Compound; Space group; Case; Functional; Result
ordered Cd0.25Hg0.25Zn0.5S; P3m1, No. 156; biaxial ε∥ = +2%, (0001) plane; PET-OMAD-S (machine-learned potential); volume 22.6 Å³/atom
HfNbN2; Pmmn; -; PET-OMat-S (machine-learned potential); "shear modulus (Hill average) 156.6 GPa; Young's modulus (Hill average) 397.4 GPa; Poisson's ratio (Hill average) 0.269; longitudinal speed of sound in a polycrystal 6.702 km/s; transverse speed of sound in a polycrystal 3.770 km/s; elastic Debye temperature 556.9 K"
TlAlPAs; Pmm2; -; GGA-PBEsol; formation energy -0.13 eV/atom
beryllium sulfate; I-4, No. 82; pressure: 2 GPa; HSE06@PBE; calculated smallest direct gap 9.323 eV